Simulation summary

DFT-r2SCAN gives TaPd₅ (Cmmm) (ε_biax = +0.8% in the (010) plane) a lowest optical phonon at the zone centre (negative if imaginary) of 96.09 cm⁻¹.
DFT-PBEsol predicts that CdAlPSe (R3m) has a hole mass (harmonic mean over directions) of 0.283 m_e, a shear modulus (Hill average) of 28.48 GPa, a Young's modulus (Hill average) of 74.93 GPa, an elastic constant C11 of 107.6 GPa and an elastic constant C12 of 44.82 GPa.
PET-MAD-S 1.6 (machine-learned potential) gives YPt₂Ga₃ (P6/mmm) a bulk modulus of 120 GPa.
DFT-PBEsol predicts that Nb₅Ta (C2/m) has a density of states within about 0.2 eV of the Fermi level of 1.447 states/eV per atom.
DFT-PBEsol predicts that Ca₂Zn₂SiGe (P-6m2) has a volume of 20.6 Å³ per atom.
DFT-HSE06 predicts that InGa₃PSb₂As (Pmm2) (uniaxial ε_[001] = -3%, ε⊥ = 0) has a computed smallest direct gap of 0.644 eV, an energy relative to the unstrained cell of 7.385 meV/atom and a uniaxial stress, positive in tension of -3.007 GPa.
DFT (LDA) gives ScPt2Ni (Cmmm) a computed band gap of 0.00 eV.
DFT-r2SCAN predicts that chalcopyrite MgSiAs2 (I-42d) (+3.6% shear strain between [001] and [100]) (remark: without LO-TO splitting) has a highest zone-center phonon frequency of 394 cm⁻¹.
DFT-r2SCAN predicts that MgAg₂SiS₄ (I-42m) (at the lattice parameters of MgAg₂GeS₄) has a computed smallest direct gap of 1.981 eV.
r2SCAN+SOC gives IrSnTe (P21/c) (-4.5% biaxial strain in the (001) plane) (remark: doubtful: the gap is so narrow that the bands may be crossed or inverted) a computed band gap of 0.14 eV.
optB88-vdW predicts that Sc2PbSnO6 (R3) has a volume of 13.2 Å³ per atom.
LDA+U gives CoPt₃O₆ (Cmmm) (P = 4 GPa) (remark: not the ground state) a net magnetic moment of 0.30 μB per atom.
DFT-HSE06 gives Sn₃C₂Ge (Imm2) a volume of 19.4 Å³ per atom.
HISS predicts that Sn₆SiO₈ (F-43m) (P = 2.5 GPa) has a computed band gap of 2.18 eV.
WC gives Cd₂TiSe₂S₂ (Fmm2) (remark: doubtful: it includes the strain energy of another functional's geometry) a formation energy of -0.72 eV per atom.
BLYP gives Ti₄Cr (I4/m) (ε_biax = +1.5% in the (001) plane) a density of states within about 0.2 eV of the Fermi level of 1.460 states/eV per atom, an energy relative to the unstrained cell of 4.290 meV/atom and a mean in-plane stress, positive in tension of 2.726 GPa.
DFT-r2SCAN gives Ni₂PtAg₃Bi₆ (R-3) (ε_biax = +0.5% in the (0001) plane) a lowest optical phonon at the zone centre (negative if imaginary) of 54.45 cm⁻¹.
PET-MAD-S 1.6 (machine-learned potential) gives InGaB2As4 (Amm2) a volume of 19.1 Å³ per atom.
DFT-r2SCAN gives SrPd₂P₂ (P4/mmm) a density of states within about 0.2 eV of the Fermi level of 0.310 states/eV per atom, a Drude plasma energy (mean over directions) of 4.444 eV, a Drude plasma energy (in the basal plane) of 4.327 eV, a Drude plasma energy (along c) of 4.667 eV, a resistivity times mean free path, ρλ (mean over directions) of 17.24 10⁻¹⁶ Ω m² and a resistivity times mean free path, ρλ (in the basal plane) of 18.61 10⁻¹⁶ Ω m².
DFT-r2SCAN gives AlB₂AsPSb (Cm) (remark: doubtful) a mean electron effective mass of 0.39 electron masses.
DFT-r2SCAN predicts that Ta2V (P4/nmm) has a volume of 16.6 Å³ per atom.
DFT (LDA) predicts that Y₄Cu₃AgSn₂ (Cm) has a density of states within about 0.4 eV of the Fermi level of 0.670 states/eV per atom.
HSE12s gives PdGe₂ (Pnnm) a volume of 17.4 Å³ per atom.
DFT-PBEsol predicts that Mg₂NiN₂ (C2/m) has a volume of 11.7 Å³ per atom.